DFT results

compound, space group, case, method, WF [eV]
triclinic Pd5CoSi2, P-1, (111) slab, r2SCAN, 4.59
hexagonal Fe4WNb, P63mc, (21-30) slab, PBEsol, 4.36
Na2HgSn, Cmcm, (100) surface, r2SCAN, 2.70
tetragonal AlYB4, P4/mmm, (112) slab, r2SCAN, 4.14
MnIr3, P63/mmc, (11-20) surface, r2SCAN, 4.83
tetragonal IrMn2, I41/amd, (001) slab, r2SCAN, 4.51
monoclinic Sn4Ni3, C2/m, "(11-1) slab, no spin", r2SCAN, 4.42
Heusler Co2TiSn, Fm-3m, (331) surface, PBEsol, 3.94
tetragonal NiMo2B2, -, "(210) slab, no spin", r2SCAN, 4.78
cubic GaFeIr2, Fm-3m, (111) slab, r2SCAN, 4.84
rhombohedral CoYSi2, R-3m, "(10-17) slab, no spin", r2SCAN, 3.83
VCoRuSi, P4/nmm, (101) surface, r2SCAN, 4.87
tetragonal Pt4PdMn5, P4/m, (111) slab, r2SCAN, 4.37
cubic TiHf, Pm-3m, (110) slab, PBEsol, 4.35
cubic Ni4CoHf, F-43m, (100) slab, r2SCAN, 4.69
monoclinic Ti8Ni2CaNaN12, C2/m, (100) slab, r2SCAN, 4.24
hexagonal Mo3VLi2N6, P63/mcm, (11-22) slab, r2SCAN, 4.36
cubic TlPm3C, Pm-3m, (210) slab, r²SCAN+rVV10, 2.93
orthorhombic AlFeTi, Cmcm, (130) slab, PBEsol, 4.39
tetragonal BeMn2, I4/mcm, (332) slab, r2SCAN, 4.24
orthorhombic GaCo3Zr3Si2, Pnma, (121) slab, r2SCAN, 4.08
hexagonal Co3Mn, P63/mmc, (30-31) slab, r2SCAN, 4.23
LuMn2Al4, I4/mmm, (310) surface, r2SCAN, 4.07
monoclinic Co2CrVSi2, P21/m, (013) slab, r2SCAN, 4.52